Computed values

1. glassy ZrSiON (23.9 at.% Zr, 11.8 at.% Si, 50.2 at.% O and 14.1 at.% N): r2SCAN+rVV10 (remark: a learned potential made the glass) average Born dynamical charge of nitrogen -2.82 e, average Born dynamical charge of oxygen -2.39 e, average Born dynamical charge of silicon 3.56 e, average Born dynamical charge of zirconium 4.91 e